Within r²SCAN+U, Na2FeAlO4 (sodium iron aluminum oxide) [P21] is found to have a strain at the best simple match to sapphire(0001) of 3.4 %.